DFT results

DFT (r2SCAN) run on FeHfSi2 (space group #71) finished: closest Fe–Si contact distance = 2.32 Å, smallest silicon–silicon separation d_min = 2.33 Å, closest Hf–Si contact distance = 2.70 Å
r²SCAN+rVV10 run on VCrSe5 (space group #11) finished: smallest selenium–selenium separation d_min = 2.31 Å, closest Cr–Se contact distance = 2.49 Å, closest V–Se contact distance = 2.55 Å